AuSbTe2 in R3m, (11-20) surface, 6.2 Å film; PBE; work function Φ 4.71 eV
IrCoSi2 (001) in P2_1, no. 4, 13.9 Å slab; PBEsol; work function Φ 4.75 eV
Ca2CuO2Br2, neutral Br vacancy in a sheet, 28-atom cell; PBE (remark: doubtful); work function Φ 4.66 eV
ScCu2N2I (11-20) in P-6m2, no. 187, 4.8 Å slab; r2SCAN; work function Φ 4.79 eV
Bi3Se4 in R-3m, sheet, 1 layer; PBE+D4; work function Φ 4.73 eV
4H-Ag in P63/mmc, (0001) surface, 4.8 Å film; PBEsol; work function Φ 4.69 eV; vs experimental value: Ag (phase not stated): work function = 4.5 eV (approximate value, before Cs deposition)
FeMoSi2 in P21, (001) surface, 9.4 Å film; r2SCAN (remark: doubtful); work function Φ 3.84 eV
NbWMo (010) in Fmm2, no. 42, 6.8 Å slab; r2SCAN; work function Φ 4.75 eV
AlN, neutral nitrogen vacancy defect (v_N) in a sheet, 32-atom supercell; PBE+D3(BJ); work function Φ 2.37 eV
rock-salt HfN (001) in Fm-3m, no. 225, 18.2 Å slab; RPBE; work function Φ 1.82 eV; vs experimental value: HfN (Fm-3m): work function = 3.7 eV
LiFeF4 in Cmmm, (100) surface, 9.7 Å film; PBEsol (remark: not the ground state); work function Φ 8.01 eV
Mn3Ir (0001) in P6_3/mmc, no. 194, 4.0 Å slab; LDA (remark: doubtful); work function Φ 5.07 eV
ordered GeS1.5Se0.5, arsenic substitutional on selenium (As_Se) in a sheet, sublattice concentration 1/6; PBEsol (remark: doubtful); work function Φ 5.41 eV
ordered PtGe0.5Si0.5 (100) in Pmn2_1, no. 31, 7.2 Å slab; revPBE; work function Φ 4.64 eV
HfVS4 in C2/m, no. 12, isolated sheet, 1 layer thick; r2SCAN; work function Φ 6.13 eV
NbMoAs2 (100) in Imm2, no. 44, 5.0 Å slab; r2SCAN; work function Φ 4.54 eV
TiAl4 (001) in Immm, no. 71, 21.1 Å slab; WC; work function Φ 4.62 eV
rock-salt TiN (001), 14.6 Å slab; LDA; work function Φ 3.21 eV; vs experimental value: TiN (Fm-3m): work function = 3.74 eV
RuZr, (110)-oriented slab, with a thickness of about 11 Å; r2SCAN; work function Φ 4.22 eV
Co2ZnSn (110) in P4/mmm, no. 123, 4.3 Å slab; RPBE; work function Φ 4.28 eV
FeCo2Ni (100) in I-4m2, no. 119, 7.0 Å slab; WC; work function Φ 4.37 eV
Hf2ZrCN2 (10-10) in P-3m1, no. 164, 8.4 Å slab; PBEsol; work function Φ 3.47 eV
FeB-type TiSi in Pnma, (100) surface, 6.5 Å film; vdW-DF-cx (remark: doubtful); work function Φ 2.75 eV
CSi3 (11-20) in P3m1, no. 156, 5.1 Å slab; LDA; work function Φ 5.27 eV
PdAuSn8 (010) in C222, no. 21, 11.6 Å slab; PBEsol; work function Φ 4.09 eV
TiIrO4 (010) in Cmmm, no. 65, 12.9 Å slab; r2SCAN; work function Φ 6.07 eV
CoPdNi, (11-20)-oriented slab, approx. thickness 8 Å, Pt instead of the outermost Pd; LDA; work function Φ 5.19 eV
MnFeNi (110) in I4mm, no. 107, 8.6 Å slab; r2SCAN+rVV10 (remark: doubtful); work function Φ 4.47 eV
PdZn, (101)-oriented slab, with a thickness of about 9 Å; r2SCAN; work function Φ 4.68 eV
VSnS3Se in P2_1/m, no. 11, isolated sheet, 2-layer stack; LDA; work function Φ 5.80 eV
MnP-type NiSi (100), 7.7 Å slab; PBEsol; work function Φ 4.70 eV; vs experimental value: NiSi (Pnma): work function = 4.84 eV (approximate value)
WSi2, (001)-oriented slab, with a thickness of about 12 Å; PBE; work function Φ 4.50 eV